## YZr2Co4Zn (space group R-3m)
PBEsol results
net moment: 0.1 μB/atom

## In3GaP2Sb2 (space group Pm)
HSE06 results
remark: doubtful: it includes the strain energy of another functional's geometry
energy of formation: -0.2 eV/atom

## tantalum disulfide (space group R-3m)
r²SCAN+D3(BJ) results
density of states within about 0.2 eV of the Fermi level: 0.508 states/eV per atom
shear modulus (Hill average): 30.77 GPa
Young's modulus (Hill average): 76.53 GPa
elastic constant C11: 177.9 GPa
elastic constant C12: 40.58 GPa
elastic constant C13: 11.09 GPa

## C4Cl3CoO4Pb (space group R3)
LDA+U results
mean electron mass: 1.40 m_e

## Ca2ZrPdO6 (space group Fm-3m)
CAM-B3LYP results
calculated smallest direct gap: 6.551 eV

## 1T-vanadium diselenide (space group P-3m1)
rVV10 results
density of states within about 0.2 eV of the Fermi level: 0.537 states/eV per atom
mean Fermi velocity: 2.815 10⁵ m/s
spin polarisation near the Fermi level: 6.80 %
largest spin moment on one atom: 0.832 μB

## V9Cu (space group Cmmm)
PET-OMat-S (machine-learned potential) results
energy of formation: 0.0 eV/atom

## CsRbBr2I4 (space group R-3m)
optB88-vdW results
mean electron mass: 0.77 m_e

## MnFeHfGa2 (space group I-4m2), lattice parameters set to MnFeHfSi2 values
LDA results
net moment: 0.6 μB/atom

## MgHg5SeTe5 (space group P3m1), -0.75% uniaxial strain along [1-100]
PBEsol results
energy relative to the unstrained cell: 0.166 meV/atom
uniaxial stress, positive in tension: -0.245 GPa

## La4PdIrSn8 (space group Cm)
PET-OMat-S (machine-learned potential) results
volume: 27 Å³/atom

## NaInHfF6 (space group P312)
HSE06 results
remark: doubtful
hole mass (harmonic mean over directions): 2.010 m_e